Computed values

Calculations on monoclinic Sc8 Se9 Te3 [C2, monoclinic] with HSE yield a ΔH_mix relative to Sc2Te3 (Fddd) and Sc2Se3 (Fddd) of 16.62 meV per atom.